Simulation summary

Calculations on S incorporated on the P sublattice (SP) (site 3 of 7) in Ga<sub>6</sub>Al<sub>2</sub>NP<sub>7</sub> [R3m] (1 out of 21) with r²SCAN yield a substitution energy of 0.20 eV.